DFT results

(010) surface of YF3, reaction Y* + 3 F* + Sn(acac)2(g) → Y vacancy + YF2(acac)(g) + SnF(acac)(g) at a top Y atom (originally bonded to 8 F), simulation cell with a 1.66 nm² cross-section parallel to the surface; ωB97M-V//r2SCAN+rVV10 (remark: r2SCAN+rVV10 missed its lab check on which materials etch); ΔE_rxn per atom removed (overall reaction): 5.62 eV
rhombohedral ordered PbZr0.5Ti0.5O3 (R3m), interstitial P, under the most favourable growth conditions for the dopant, Δμ_P = -3.52 eV relative to the elemental phase; r2SCAN with HSE06 band edges (remark: a lower state may be missing; an unsure finite-size correction; not checked against measurements); formation energy E_f of the defect with charge +5 for a Fermi level at the top of the valence band: -5.33 eV; formation energy for E_F in the middle of the band gap: 4.36 eV
AlMeCl2 adsorbed on bare CoSi2(111), ending in a Si-Co-Si trilayer, molecular adsorption, coverage 0.91 nm⁻²; r2SCAN+rVV10 (remark: at best metastable, as a reacted form is lower in r2SCAN+rVV10); E_def(surface): 0.11 eV; distortion energy of the adsorbate, E_dist,ads: 1.80 eV; E_int between the deformed adsorbate and surface: -3.65 eV; E_ads,nl (nonlocal dispersion part of the adsorption energy): -0.44 eV
180° polarization domain wall on (21-30) in wurtzite-structure InN, IDB* wall with one kink per 2.5 unit cells, moving by kink propagation, -2% biaxial strain in the basal plane; r2SCAN+rVV10 (remark: not checked against measurements; one structure has almost no gap; small changes of the gap are unreliable); theoretical bandgap energy (of a single domain, on the supercell's k-mesh): 0.02 eV; theoretical bandgap energy (with the walls, on the supercell's k-mesh): 0.06 eV; upward shift of the valence band top from its single-domain position: 0.00 eV; ΔE_CBM (vs. single domain): 0.05 eV
polar Pca2₁ phase of ZrO2 with 3.12 cat.% Mg and compensating vacancies on 1.56% of O sites, coherently strained (001) film, +3% biaxial, disorder represented by one Zr31MgO63 quasirandom cell, single ferroelectric domain, 1-axis long, 3-axis parallel to the fluorite-referenced polarization; r2SCAN+rVV10 (remark: not checked against measurements); piezoelectric coefficient e33: -2.33 C/m2; piezoelectric coefficient e31: -3.61 C/m2; piezoelectric coefficient e32: -2.37 C/m2; piezoelectric coefficient e15: -0.67 C/m2; piezoelectric coefficient e24: 0.44 C/m2
polar orthorhombic (Pca2_1) HfO2, La on 6.25% of cation sites, Gd on 6.25% of cation sites, compensating O vacancies on 3.12% of O sites, unstressed, one Hf28La2Gd2O62 SQS, uniform polarization inversion, SA-type oxygen displacement across the cation planes, Pbcm structure on the path; r²SCAN (remark: not checked against measurements); ferroelectric switching barrier: 171.3 meV per formula unit; energy of the polarization-reversed state with respect to the starting state, for a fixed dopant arrangement: -2.3 meV per formula unit; spontaneous polarisation along c, taken as half the switched charge: 71.6 μC/cm²
gas-phase dissociative ionization e⁻ + TaPhF4 → TaF4 + Ph⁺ + 2 e⁻; B2GP-PLYP-D3(BJ)//ωB97X-D3(BJ) (remark: not checked against measurements); 0 K thermochemical threshold energy: 11.84 eV
second intermediate in the aqueous cleavage of the Ge-Ge bond of Ge(OH)3-GeH3 (a cluster model of germanium) by OH⁻, 3 further explicit waters, etchant at 1 mol/L, associative path; at this point: with the bond broken and a new group on the center; B3LYP-D4/C-PCM; d(Ge–Ge) for the bond to the leaving group: 4.241 Å